With the study of a defect in HSE06 (on r2SCAN's structures), we obtain for Mg substituting for Li in tetragonal NaLi$_5$O$_3$ (P4/nmm) a HSE06 dopant donor ionization energy E$_C$ − E$_D$ of 0.36 eV, a defect acceptor ionization energy E$_A$ − E$_V$ calculated with HSE06 of 5.86 eV and a deepest defect level from the nearest band edge (HSE06) of 0.36 eV.

Calculations on orthorhombic BaZr$_{12}$Al$_2$Ge (Cmcm) with r2SCAN meta-GGA yield a net magnetization of 0.00 Bohr magnetons per atom.

With r2SCAN+rVV10, we obtain for Ba2RuN4 (Pnma) a calculated E$_{gap}$ of 1.48 eV.

Calculations on orthorhombic SrSc$_4$InON$_2$ (Cmcm) with r2SCAN meta-GGA yield a mean atomic volume of 17.3 Å^3/atom.